First-principles data

Compound; Case; Method; Remark; Absolute Γ-point VBM position (referenced to the vacuum above) [eV]; Layer-resolved VBM weight (layer 1, numbered bottom to top) [%]; Layer-resolved VBM weight (layer 2, numbered bottom to top) [%]; Layer-resolved VBM weight (layer 3, numbered bottom to top) [%]; Layer-resolved VBM weight (layer 4, numbered bottom to top) [%]; Layer-resolved VBM weight (layer 5, numbered bottom to top) [%]
a 5-layer stack of WSe2 in AbA BcB AbA BaB CbC stacking; sites lettered from the bottom, anions in capitals; HSE06 on r2SCAN+rVV10 geometries; not checked against measurements; -5.184; 8; 35; 36; 18; 3